DFT results

We ran PBE+D3 on a 2D sheet of β-MgCl<sub>2</sub> (1 layer) and found that its enthalpy of formation is -1.99 eV/atom.
We ran optB86b-vdW on the (100) surface of RuSeTe (Pmn21) (5.9 Å film) (remark: doubtful: it includes the strain energy of another functional's geometry) and found that its specific surface energy is 1.42 J m-2.
When orthorhombic YSb (Immm, orthorhombic) is calculated with PBE, the cell length a is 4.387 angstrom, the cell length b is 4.389 angstrom, the lattice constant c is 6.204 angstrom, the density is 5.858 g/cc, the mean distance to the closest neighbouring atom is 3.102 angstrom and the mean bond length at the Y site for 6-fold coordination is 3.102 angstrom. In the lab, YSb (Fm-3m) shows a density of 5.97 g/cm³ (298 K).
When vanadium substituting for Hf in trigonal HfSSe (P3m1, trigonal) (1 in 9) is calculated with PBE+D3(BJ), the substitution energy E<sub>sub</sub> is 2.74 eV.
When rhombohedral CSi<sub>3</sub> (R3m, rhombohedral) is calculated with r2SCAN, the mean atomic volume is 14.7 Å³/atom.
When a 2D sheet of 1T-HfS<sub>2</sub> (P-3m1, trigonal) (4 layers) is calculated with LDA (VWN), the calculated band gap is 0.90 eV. As measured, bulk HfS2 (P-3m1) has a band gap of 1.96 eV (indirect).
We ran PBE on a rhombohedral BeHg<sub>2</sub>Zn<sub>2</sub>Te<sub>5</sub>(11-20) slab (R3m, rhombohedral) (4.4 Å film) and found that its specific surface energy is 0.10 J m-2.
When a neutral S-on-Mo antisite defect in orthorhombic WMo<sub>2</sub>VS<sub>8</sub> (Imm2, orthorhombic) (24-atom cell, from the pure elements) is calculated with LDA (remark: doubtful: it includes the strain energy of another functional's geometry), the energy of formation is 6.16 eV.
We ran PBE on a (111) film of Cu (about 8 Å thick) and found that its cell length a is 2.568 angstrom, its mean distance to the closest neighbouring atom is 2.547 angstrom and its thickness between the outermost atoms is 6.216 angstrom.
We ran PBEsol on tetragonal TiNbO<sub>4</sub> (I-4m2, tetragonal) (remark: doubtful) and found that its DOS near E<sub>F</sub> (about ±0.4 eV) is 0.521 states/eV per atom and its spin polarization ratio near the Fermi energy is 49.48 %.
When CoCuSi4 (R-3m) is calculated with PBEsol, the cell length a is 3.856 angstrom, the lattice constant c is 18.80 angstrom, the density is 4.831 g/cc, the mean distance to the closest neighbouring atom is 2.312 angstrom and the shortest interatomic distance d<sub>min</sub> is 2.274 angstrom.
When a NiAs-type FeSe(10-10) slab (9.9 Å film) is calculated with PBE, the total magnetic moment per atom is 1.25 μB/atom.
We ran PBEsol on an orthorhombic Ga<sub>2</sub>InP<sub>2</sub>As(010) slab (Imm2, orthorhombic) (18.0 Å film) and found that its specific surface energy is 0.84 J m-2.
We ran HSE06 on AlBAs2 (R3m) and found that its calculated direct gap E<sub>g</sub>,dir is 1.195 eV.
When a 2D sheet of PbSnSe<sub>3</sub> is calculated with rev-vdW-DF2, the DOS near E<sub>F</sub> (about ±0.4 eV) is 0.370 states/eV per atom.
We ran PBEsol on a monoclinic SnIn(010) slab (C2/m, monoclinic) (10.1 Å film) and found that its mean distance to the closest neighbouring atom is 3.155 angstrom, its separation of the film's two opposite outermost atomic planes is 8.170 angstrom and its shortest interatomic distance d<sub>min</sub> is 3.106 angstrom.